Y2Cu2Te (space group P-6m2)
functional: PBEsol with spin–orbit coupling
phonon energy at 50% accumulation of the 77 K electrical resistivity: 10 meV

LaPtAgAl2 (space group P4/nmm)
functional: r2SCAN meta-GGA
phonon energy at 50% accumulation of the 77 K electrical resistivity: 9.0 meV

Sr3Ag2In4 (space group C2/m)
functional: r2SCAN meta-GGA
phonon energy at 50% accumulation of the 77 K electrical resistivity: 8.8 meV

CuTi4S8 (space group F-43m)
functional: r2SCAN meta-GGA
phonon energy at 50% accumulation of the 77 K electrical resistivity: 14 meV

Ba3Ir4Sn4 (space group I-43m)
functional: r2SCAN meta-GGA
phonon energy at 50% accumulation of the 77 K electrical resistivity: 10 meV

Ca2SnGe2 (space group P4/mbm)
functional: r2SCAN meta-GGA
phonon energy at 50% accumulation of the 77 K electrical resistivity: 11 meV

MoPt2-type WPt2
functional: PBEsol with spin–orbit coupling
phonon energy at 50% accumulation of the 77 K electrical resistivity: 15 meV

Mg2PtSi (space group P63/mmc)
functional: r2SCAN meta-GGA
phonon energy at 50% accumulation of the 77 K electrical resistivity: 12 meV

La2Ni2GeAs (space group P-6m2)
functional: r2SCAN meta-GGA
phonon energy at 50% accumulation of the 77 K electrical resistivity: 12 meV

Y4ZnS3 (space group I4/mmm)
functional: r2SCAN meta-GGA
phonon energy at 50% accumulation of the 77 K electrical resistivity: 16 meV

NiPd3Si4 (space group P21/m)
functional: r2SCAN meta-GGA
phonon energy at 50% accumulation of the 77 K electrical resistivity: 14 meV

Hf3In (space group Pm-3m)
functional: r2SCAN meta-GGA
phonon energy at 50% accumulation of the 77 K electrical resistivity: 12 meV